DFT results

β-Si$_{3}$N$_{4}$, (Ti$_{\mathrm{Si}}$ + Mg$_{\mathrm{Si}}$) complex, charge -2, atom: Ti with 4 N at 1.77 to 1.92 Å, part of the defect; PBEsol ΔSCF on r²SCAN geometries (remark: such values missed their lab check, which had only other elements); core-level Ti 2p binding-energy shift (relative to Ti on Si's site at charge 0): -1.35 eV
amorphous HfO2 between TiN(001) electrodes, Ti atom (bonded to 5 N at 1.98 to 2.17 Å and 1 F at 2.03 Å; bonded to the added F; in the electrode's outer plane) at interstitial F (1.7 Å into the amorphous HfO2 from the electrode's outer plane) in a stack; PBEsol ΔSCF on r²SCAN geometries (remark: atoms' shifts narrowly missed their lab check; one small model of the interface; the stack has a lower, rebuilt form; includes a wider rearrangement of the stack; atoms move off their sites); core-level Ti 2p binding-energy shift (relative to the same atom without the defect): -0.08 eV; initial-state part of the Ti 2p shift (relative to the same atom without the defect): -0.13 eV; final-state (screening) part of the Ti 2p shift (relative to the same atom without the defect): 0.05 eV